First-principles data

1. TiVN [P3m1]: PBEsol mean atomic volume 11 Å3/atom